Simulation summary

- Sr3PbH2 [Cmcm], on the lattice of Ca3PbH2: r²SCAN calculated lowest direct bandgap 0.460 eV